optB88-vdW on rev-vdW-DF2 geometries run on bare Cu(111) surface, ordered monolayer of the carboxylic acid C7H6O2 (R-COOH → RCOO* + ½ H2, R = phenyl) (remark: this kind of calculation missed its lab check) finished: packing density with the lowest energy per molecule (out of 3.64, 4.55 and 5.21) = 4.55 molecules/nm²
rev-vdW-DF2 run on bare α-Al2O3(0001), ordered monolayer of the carboxylic acid C7H6O2 (R-COOH → RCOO* + H*, R = phenyl, H* on a surface anion) (remark: this kind of calculation missed its lab check) finished: packing density with the lowest energy per molecule (out of 2.56, 3.41 and 5.11) = 3.41 molecules/nm²
rev-vdW-DF2 run on bare W(110) surface, ordered monolayer of the carboxylic acid C7H6O2 (R-COOH → RCOO* + ½ H2, R = phenyl) (remark: this kind of calculation missed its lab check; at one density or more, a carboxylate has bent over, and binds through its carbon too) finished: packing density with the lowest energy per molecule (out of 3.54, 4.04 and 4.72) = 3.54 molecules/nm²
r2SCAN+rVV10 on rev-vdW-DF2 geometries run on bare m-HfO₂(001) surface, ordered monolayer of the phosphonic acid C6H7O3P (R-PO(OH)2 → RPO3H* + H*, R = phenyl, H* on a surface anion) (remark: this kind of calculation missed its lab check; at one density or more, includes a rearrangement of the surface; at one density or more, protons moved, so the layer isn't quite the equation's product) finished: packing density with the lowest energy per molecule (out of 2.53 and 3.79) = 2.53 molecules/nm²